Within DFT (r2SCAN), CuMnO2 [P-1] is found to have a longest Mn–neighbour distance in the first coordination sphere of 1.938 Å.